DFT results

| Crystal | Symmetry | Theory | Result |
|---|---|---|---|
| ZrOSe | P4/nmm | r2SCAN+rVV10 | incompressibility 65 GPa |
| ZnMnSe2 | Pmn21 | HSE06 | computed E_g^dir 2.71 eV |
| Na₂NiCoO₄ | C2/c | HSE06 | computed E_g^dir 2.31 eV |
| PdSc₂O₄ | Immm | r²SCAN | net magnetic moment μ 0.00 Bohr magnetons per atom |
| Cs₂OsBr₆ | I4/mmm | HSE06 | computed E_g^dir 1.47 eV |
| Mg₃InN₃ | R3m | r²SCAN | computed E_gap 1.19 eV |
| ZnNiGa2Te4 | I-4 | a learned potential, on a structure that the potential relaxed and DFT didn't | MLIP-relaxed volume (no DFT relaxation) 26.93 Å³/atom; ΔE_f with both energy and relaxation from an ML potential instead of DFT -0.338 eV atom⁻¹; ML-potential decomposition energy (negative if stable, structure relaxed by the potential and not by DFT) 126 meV/atom |
| manganese(II) oxide(101̄4) surface | P6₃/mmc | r2SCAN+U | specific surface energy 1.12 J/m^2 |
| SrZnO | Cmcm | r²SCAN | net magnetic moment μ 0.00 Bohr magnetons per atom |
| MnGa₄(110) surface | Im3̄m | r²SCAN | specific surface energy 1.31 J/m^2 |
| K₂PrCl₅(011) surface | Pnma | r2SCAN+rVV10 | specific surface energy 0.30 J/m^2 |
| beta-silicon nitride | P6₃/m | r²SCAN | net magnetic moment μ 0.00 Bohr magnetons per atom |